HfWSi (space group Pnma) by r2SCAN -> 450 nm reflectance 50 %, 550 nm reflectance 50 %, 633 nm reflectance 51 %, 650 nm reflectance 51 %
CaNiZnSi2 (space group I-4m2) by r2SCAN -> resistivity–mean free path product along the worst axis 14.8 ×10⁻¹⁶ Ω m²
La8CuSn2 (space group C2/m) by r2SCAN -> volume 32.2 A^3/atom
Ag2 Se3 Sn1 (space group Fdd2) by r²SCAN+rVV10 shifted to the HSE06 gap -> n<sub>a</sub>(589 nm) 3.49, index of refraction for b-polarized light (589 nm) 3.58, c-axis refractive index at 589 nm 3.68
Ag1 Br4 Mn1 Tl1 (space group P2<sub>1</sub>/m) by r²SCAN+U+rVV10 -> mean atoms-in-molecules (AIM) basin volume for Tl 31.7 Å3, mean atoms-in-molecules (AIM) basin volume for Ag 21.4 Å3, mean atoms-in-molecules (AIM) basin volume for Mn 14.1 Å3, mean atoms-in-molecules (AIM) basin volume for Br 35.0 Å3
NH5VSe2O7 (space group P21/m) by r²SCAN+U -> heat of formation -1.12 eV/atom
As1 La1 O1 Sr1 (space group Pmc2<sub>1</sub>) by r²SCAN+rVV10 -> average Sr Bader charge 1.49 e, average La Bader charge 1.80 e, average As Bader charge -1.84 e, average O Bader charge -1.44 e
Nd4 O22 Si4 V5 (space group P-1) by r²SCAN+U -> stiffness coefficient c<sub>45</sub> -1.6 GPa, stiffness coefficient c<sub>46</sub> -2.3 GPa, stiffness coefficient c<sub>56</sub> 1.0 GPa
Br2 Cl6 Mo1 Tl3 (space group P-1) by r²SCAN+U+rVV10 -> electron effective mass 1.70 m_e
Mn1 O6 Sb2 Te1 (space group C2/c) by r²SCAN+U shifted to the HSE06 gap -> direct absorption edge (α = 1 μm⁻¹) 3.77 eV, theoretical onset–gap separation (E<sub>onset</sub> − E<sub>gap</sub>) 0.55 eV, direct absorption edge (α = 10 μm⁻¹) 4.57 eV, coefficient of direct absorption for 589 nm light 0.00 per μm, ideal solar conversion efficiency of a 0.5 micron thick PV cell without phonon-assisted absorption 1.2 %
Ca1 Cu3 P2 (space group C2/m) by r2SCAN -> volume-specific absorption cross-section σ<sub>abs</sub>/V of a small sphere in H₂O (400–700 nm) 12 μm²/μm³, volume-specific absorption cross-section σ<sub>abs</sub>/V of a small sphere in H₂O (700–1350 nm) 5.4 μm²/μm³
Mg1 Nb1 Sc1 (space group P4/nmm) by r2SCAN -> wavelength of the reflectance dip 720 nm, reflectance at the dip minimum 60 %
As1 Bi4 La8 Te3 (space group R-3m) by r²SCAN+rVV10 -> resistivity–mean free path product along the worst axis 27.4 ×10⁻¹⁶ Ω m²
As2 B1 Zr6 (space group P-62m) by r2SCAN -> absorptive part of the interband relative permittivity at 0.5 eV 34, absorptive part of the interband relative permittivity at 0.75 eV 31, absorptive part of the interband relative permittivity at 1 eV 27, absorptive part of the interband relative permittivity at 1.25 eV 32, absorptive part of the interband relative permittivity at 1.5 eV 35, absorptive part of the interband relative permittivity at 2 eV 25
C<sub>12</sub>H<sub>12</sub>B<sub>2</sub>N<sub>4</sub> (space group P2<sub>1</sub>/c) by r²SCAN+rVV10 -> mean atoms-in-molecules (AIM) basin volume for C 10.4 Å3, mean atoms-in-molecules (AIM) basin volume for H 5.6 Å3, mean atoms-in-molecules (AIM) basin volume for B 7.7 Å3, mean atoms-in-molecules (AIM) basin volume for N 16.4 Å3
In1 Ni12 Sn3 (space group P4/mmm) by r2SCAN -> average Ni Bader charge -0.19 e, average In Bader charge 0.54 e, average Sn Bader charge 0.57 e
Na3 S8 Tm3 Zr1 (space group R-3m) by r2SCAN -> V<sub>zz</sub> at the Na nucleus -0.23 ×10²¹ V/m², EFG asymmetry (Na) 0.07, absolute value of eQV_zz/h at the sodium nucleus 0.588 MHz, highest NQR transition frequency for Na 0.294 MHz, V<sub>zz</sub> at the Zr nucleus 0.93 ×10²¹ V/m², EFG asymmetry (Zr) 0.00
Al1 Hf2 Mn8 Nb1 (space group P3m1) by r2SCAN -> stiffness coefficient c<sub>11</sub> 196 GPa, stiffness coefficient c<sub>12</sub> 24.4 GPa, stiffness coefficient c<sub>13</sub> 31.6 GPa, stiffness coefficient c<sub>33</sub> 219 GPa, stiffness coefficient c<sub>44</sub> 71.8 GPa, stiffness coefficient c<sub>14</sub> -4.4 GPa
Li4In3RhO8 (space group R-3m) by r²SCAN shifted to the HSE06 gap -> RI at 589 nm (polarization ⊥ c) 2.06, c-axis refractive index at 589 nm 1.97
Br4 Cu1 Li1 Rb1 (space group P-1) by r²SCAN+rVV10 shifted to the HSE06 gap -> theoretical onset–gap separation (E<sub>onset</sub> − E<sub>gap</sub>) 0.04 eV, direct absorption edge (α = 10 μm⁻¹) 2.21 eV, coefficient of direct absorption for 589 nm light 0.00 per μm, ideal solar conversion efficiency of a 0.5 micron thick PV cell without phonon-assisted absorption 19.9 %
Cs2 F2 H4 Si1 (space group C2/m) by r2SCAN -> electron m* at 13° relative to the a–b plane normal 0.64 m_e, m<sub>e</sub>*[010] 0.65 m_e, electron effective mass m<sub>e</sub>* at 13° from a 0.98 m_e
In1 Mg1 Te3 Y1 (space group Cmcm) by HSE06 -> theoretical band gap E<sub>g</sub> 1.63 eV
CaPdCuP2 (space group I-4m2) by r2SCAN -> absorptive part of the interband relative permittivity at 3 eV 7.6, absorptive part of the interband relative permittivity at 5 eV 7.9
Ga2 La1 Pt1 Zn1 (space group Imm2) by r2SCAN -> stiffness coefficient c<sub>11</sub> 158 GPa, stiffness coefficient c<sub>12</sub> 46.3 GPa, stiffness coefficient c<sub>13</sub> 86.9 GPa, stiffness coefficient c<sub>22</sub> 148 GPa, stiffness coefficient c<sub>23</sub> 83.8 GPa, stiffness coefficient c<sub>33</sub> 142 GPa